[HSE06+D3(BJ)] 2H-NbS2, Zn_Nb, 1 in 8 (remark: doubtful: the cells may differ in a second way, such as a distortion that only some of them made, so their differences needn't come from the stated change): mean density of states in a window of roughly ±0.4 eV centred on E_F = 0.415 states/eV per atom
[r2SCAN] Ti6CuAlGa (P-6): polycrystalline transverse sound velocity = 3.749 km/s, Debye temperature from elastic wave velocities = 490.7 K
[HSE06] Sr2Mn2SnO8 (No. 12): length of lattice vector a = 11.71 Å, cell parameter along the b axis = 5.904 Å, c = 5.300 Å, ρ_calc = 5.127 g/cm^3, average nearest-neighbor distance = 1.992 Å, β (conventional cell) = 109.9 deg
[HSE06] CaBi2O6 (P-31m), (11-20) surface, 5.5 Å film: γ_surf = 1.02 J m-2
[r2SCAN] Cr3W3Os2S8 (No. 1): mean nearest-neighbour (NN) distance of chromium for a coordination number of 5 = 2.346 Å
[HSE06] Y3Pd8Au (Cm), Cu substituting for Pd (site 4 of 4), 1 in 24: ΔE_sub = 0.33 eV
[PBEsol] Pd2AsTe (No. 14): mean density of states in a window of roughly ±0.4 eV centred on E_F = 0.470 states/eV per atom
[r2SCAN] MgScAu4Zn2 (R-3m), neutral Au-on-Zn antisite, 32-atom cell, from the pure elements: E_f = -0.10 eV
[PBEsol] ordered Sn0.2Ge0.4Si0.4 (No. 1) (remark: doubtful: it relaxed to a cell whose proportions differ from the given one's by over 8%): energy of mixing ΔE_mix (reference states: Ge3Si2 and Sn3Si2, both in space group Imm2) = 21.24 meV atom⁻¹
[r2SCAN] monoclinic AlNbO4, Ga_Al, 16.7% Ga: computed largest gap near E_F = 4.033 eV, computed E_LUMO − E_HOMO = 4.033 eV
[PBEsol] RbKPtTe2 (No. 44): B_0 = 25 GPa
[HSE06] Pt4PdZn5 (No. 123), (110) face, 6.0 Å film (remark: doubtful): mean density of states in a window of roughly ±0.2 eV centred on E_F = 0.183 states/eV per atom